Computed values

crystal & space group & theory & result & experiment \\
\hline
H2TiTeO6 & R-3 & r²SCAN & calculated density 5.405 g cm⁻³; mean nearest-neighbor separation 1.544 Å; lattice parameter along the a axis 4.571 Å; lattice constant c 13.93 Å; mean distance between the titanium site and the 6 closest atoms 1.968 Å & - \\
Cu3Au-type NaPb$_{3}$ & - & GGA-PBEsol & calculated density 9.382 g cm⁻³; mean nearest-neighbor separation 3.430 Å; lattice parameter along the a axis 4.850 Å; mean distance between the sodium site and the 12 closest atoms 3.430 Å & a = 4.884 Å (AuCu3 I type (L1_2)) \\
Ga$_{2}$AlP$_{3}$ & P3m1 & GGA-PBEsol & calculated density 3.554 g cm⁻³; mean nearest-neighbor separation 2.356 Å; lattice parameter along the a axis 3.852 Å; lattice constant c 9.431 Å; mean distance between the phosphorus site and the 4 closest atoms 2.358 Å & - \\
Y$_{4}$P$_{2}$O$_{3}$ & P-6m2 & r²SCAN & calculated density 4.688 g cm⁻³; mean nearest-neighbor separation 2.424 Å; lattice parameter along the a axis 7.175 Å; lattice constant c 3.700 Å; mean distance between the oxygen site and the 4 closest atoms 2.379 Å & - \\